Computed values

When an N atom (bonded to 2 C, and to Si of the surface) of intact adsorbed pyridine on Si(111) slab with every first-layer Si singly terminated by F (surface coverage 0.87 nm⁻²) is calculated with PBEsol ΔSCF on r2SCAN+rVV10 geometries (remark: not checked against measurements; an idealized termination), the N 1s BE shift from N bonded to 2 C in gaseous pyridine is 2.30 eV.
We ran r2SCAN ΔSCF on r2SCAN+rVV10 geometries on an N atom (in C2H6N; bonded to 2 C, and to Ti of the surface) of reacted ZrCp(NMe2)3 (split into C9H17N2Zr (on Si and Ti) and C2H6N (on Ti)) on bare C54-TiSi2(001) (coverage 0.64 per nm²) (remark: not checked against measurements; the thin slab distorts; the surface is metastable, as it has a lower form; other products may be lower) and found that its core-level N 1s binding-energy shift (relative to N bonded to 2 C and Zr in gaseous ZrCp(NMe2)3, a mean over 3 such atoms, after adding the adsorbate-free surface's work function) is -1.20 eV, its initial-state part of the N 1s shift (relative to N bonded to 2 C and Zr in gaseous ZrCp(NMe2)3, a mean over 3 such atoms, after adding the adsorbate-free surface's work function) is 1.19 eV and its final-state (screening) part of the N 1s shift (relative to N bonded to 2 C and Zr in gaseous ZrCp(NMe2)3, a mean over 3 such atoms, after adding the adsorbate-free surface's work function) is -2.39 eV.
When an N atom (bonded to 1 Ge at 1.87 Å and 3 Ga at 1.97 to 2.02 Å; bonded to the added Ge; 1.4 Å into the GaN from the interface at the Ga face (0001) of GaN) at a Ga dangling bond (backed by three N) with Ge in place of the Ga (charge +1; spin moment 1 μB; 0.7 Å into the GaN from the interface at the Ga face (0001) of GaN) in a stack of SiO$_{2}$/GaN structure with polar interfaces is calculated with r2SCAN ΔSCF on HSE06 geometries (remark: atoms' shifts narrowly missed their lab check; one small model of the interface; the mean of any spin-split line), the ΔBE(N 1s) vs. the interior average of defect-free GaN is 0.60 eV.
When an N atom (bonded to N) of intact adsorbed N2O on bare monoclinic ZrO2(-111) (coverage 0.75 per nm²) is calculated with HSE06 ΔSCF on r2SCAN+rVV10 geometries (remark: not checked against measurements; less sure, as electrons probably drifted into a level that the hole pulls down), the N 1s binding energy minus that of N bonded to N in gaseous N$_{2}$O is -0.95 eV.